We ran r2SCAN on a Zn atom (bonded to 4 O; to 5 O without the defect; 2.20 Å from the defect) at an O vacancy (charge +2; the missing O was bonded to 1 In, 1 Ga and 2 Zn; nearest metals Zn at 2.2 Å, Zn at 2.4 Å, In at 2.4 Å, Ga at 3.0 Å and In at 3.6 Å) in glassy InGaZnO₄ (remark: not checked against measurements; a learned potential made the glass; includes a lasting rearrangement of the glass; without the cell's charged background, about 0.2 eV higher per unit of positive charge; with the core hole its sign may differ) and found that its Zn 1s BE shift (initial state only) vs. mean Zn BE of the defect-free film is 0.35 eV and its defect-induced initial-state shift in the Zn 1s binding energy of the same atom is 0.32 eV.